Compound  Case  Theory  Remark  Free surface segregation energy E_seg (bulk Ir substitutional reference, most stable site on either fracture surface, exothermic negative) [eV]
Cl in the symmetric tilt Σ3(112)/[1-10] GB of fcc Ir  0.72 nm² per solute atom  r²SCAN  not checked against measurements  -7.06